the reaction Ir(CH2CHCH2)(CO)3* → Ir(CH2CHCH)(CO)3* + H* on Si-terminated IrSi(011) (axes b < a < c) / RPBE//rev-vdW-DF2 (remark: this method puts whole depositions too far uphill) / ΔE of reaction with adsorbates at infinite separation 0.42 eV
a-Al2O3 slab with 7.2 surface OH per nm², reaction O-H* + RuCp2 → O-Ru(C5H5)* + CpH (RuCp2 = bis(cyclopentadienyl)ruthenium), A = 1.11 nm² per cell / optB88-vdW//r2SCAN+rVV10 (remark: not checked against measurements; one patch of a glass that a learned potential made; the slab has a lower form) / ΔE_r for forming the adsorbed products from the non-interacting reactants 0.34 eV / energy of the separated products relative to the separated reactants 1.33 eV / E_des of the gaseous product 0.99 eV
the reaction Al(CH3)F* → Al(CH3)* + F* on Al-terminated Al3Ta(110) / RPBE//rev-vdW-DF2 (remark: this method puts whole depositions too far uphill) / ΔE of reaction with adsorbates at infinite separation 0.62 eV
surface reaction SiH2N(CH3)2_ads → N(CH3)2_ads + SiH2_ads on C54 TiSi2(111), Si termination / optB88-vdW//rev-vdW-DF2 (remark: not checked against measurements) / ΔE of reaction with adsorbates at infinite separation 0.32 eV
reaction CHNH(a) → HCN(a) + H(a) on PtSi(011), Si termination, b < a < c axis convention / r2SCAN+rVV10//rev-vdW-DF2 (remark: not checked against measurements) / ΔE of reaction with adsorbates at infinite separation -0.11 eV
surface reaction CNH_ads → NH_ads + C_ads over Co(0001) / RPBE//rev-vdW-DF2 (remark: not checked against measurements) / ΔE of reaction with adsorbates at infinite separation 0.18 eV
NH2/NH-terminated amorphous Si3N4 (4.3 NH2/nm², 4.3 NH/nm²), reaction RuO4 → RuO4* (in which the surface's Si-N bond parts), A = 1.16 nm² per cell / HSE06-D3(BJ)//r2SCAN+rVV10 (remark: not checked against measurements; its edge-sharing tetrahedra may be unusually reactive; its electronic state is in doubt; one patch of a glass that a learned potential made; the slab has a lower form) / reaction energy from the separated reactants to the adsorbed products, with the surface annealed -1.99 eV
surface reaction IrF6(ads) + AlCl3(ads) → IrF5(ads) + AlCl3F(ads) on Al/Ir-terminated IrAl(110) / RPBE//rev-vdW-DF2 (remark: this method puts whole depositions too far uphill; the surface itself rearranges) / ΔE of reaction with adsorbates at infinite separation -2.53 eV